hcp cobalt (0001) surface (P6_3/mmc, #194), slab thickness = 6.0 Å by DFT (r2SCAN) -> γ_surf 2.31 J/m^2 [lab value: Co (β (HCP), P63/mmc): mean surface energy 2.1 J/m²]